We ran HSE06 on cesium hexachlororhenate (Cs2ReCl6) in Fm-3m, cubic and found that its calculated Eg is 3.04 eV.